Calculated properties

Si(110), with one H on each top Si atom, etch step (*Si)(*SiH)SiF2 + F2(g) → (*Si)SiF3 + *SiHF (F2 breaking the Si-Si chain bond; once the site has reacted with 1 HF), 1.25 nm² cell by HSE06-D3(BJ)//r2SCAN+rVV10 (remark: not checked against measurements; the molecule's second half may instead land elsewhere or escape) -> reaction energy (from the separated reactants to the product) -7.34 eV
one Na atom on free-standing pristine monolayer 1H-WSe2, at 4% biaxial tension by HSE06+rVV10 on r2SCAN+rVV10 geometries (remark: the same calculation in r2SCAN+rVV10 missed its lab check) -> binding energy (at its deepest site, against the free atom, positive if bound) 1.39 eV, energy relative to the free atom (at the transition state for passing through) 2.39 eV
penetration of atomic nitrogen into the silicon-terminated (112) surface of tetragonal-phase WSi2, the most weakly bound atom of an adsorbed layer of 9.7 N atoms/nm² (8 per cell), with the others left on the surface, from its most stable site on the surface to that up to 2.15 Å deep by BEEF-vdW on rescaled rev-vdW-DF2 geometries (remark: not checked against measurements; the layer reconstructs the surface, and other reconstructions may be lower; metastable, as a structure with one of the layer's atoms under the surface lies lower; the highest saddle may be that of a move along the surface) -> overall barrier (without zero-point energy) 1.37 eV
adsorbate-free Ni(111) surface, ordered monolayer of the amine C18H39N (R-NH2 → RNH2*, R = octadecyl), 3.85 molecules per nm², 1 per cell by BEEF-vdW on rev-vdW-DF2 geometries (remark: not checked against measurements) -> reaction energy per molecule (from the uncoated surface and the gas, negative if favourable) -1.59 eV, work function of the uncoated surface 5.28 eV
Ta (space group P42/mnm), Pd migration by the interstitial mechanism by PBEsol on r2SCAN geometries (remark: not checked against measurements) -> solution energy at the highest saddle (against bulk Pd) 3.55 eV
TaN(100) (cubic, clean, distorted), surface N atom (bonded to 4 Ta, and to B of the adsorbate; 0.3 Å above the adsorbate-free surface's top heavy atom) beside intact adsorbed BF3, coverage 0.65 per nm² by r2SCAN+rVV10 (remark: the thin slab distorts; the surface is metastable, as it has a lower form) -> shortest bond length N-Ta 2.20 Å, longest bond length N-Ta 2.34 Å, bond length N-B (to the adsorbate) 1.50 Å
α-cristobalite SiO2(101) at a hydroxyl coverage of 4.9 nm⁻² (one OH per silanol Si), reaction O-B(NMe2)2* + H2O → O-B(NMe2)(OH)* + HNMe2 (co-reactant's ligand exchange; following O-H* + B(NMe2)3 → O-B(NMe2)2* + HNMe2; the grafted B is bonded to one O of the surface), 1.63 nm² cell by RPBE//r2SCAN+rVV10 (remark: r2SCAN+rVV10 missed its lab check on barriers; a lower path may exist) -> activation barrier (from the adsorbed state) 0.90 eV, transition-state energy (relative to the separated reactants) 0.44 eV, reverse barrier (from the adsorbed products) 1.10 eV
anatase-type TiO2 with Ti-site co-doping by 3 Sb and 1 Li per 16 formula units, lowest arrangement found, stress-free, space group C2, the ideal anatase cell's axes a ≤ b, single domain at 0 K and fixed strain by DFT-PBEsol (remark: the same calculation in r2SCAN+rVV10 missed its lab check) -> mean static permittivity 34.5, static permittivity along a 41.2, static permittivity along b 41.2, static permittivity along c 20.9